{"formula": "stibnite S3Sb2", "sg": "Pnma", "case": "Ag_i", "xc": "DD-RSH-CAM", "nearest-neighbour distance dNN of Ag (neighbour: S), charge +3 [Å]": 2.49, "nearest-neighbour distance dNN of Ag (neighbour: S), charge +1 [Å]": 2.40, "nearest-neighbour distance dNN of Ag (neighbour: S), charge -1 [Å]": 2.52}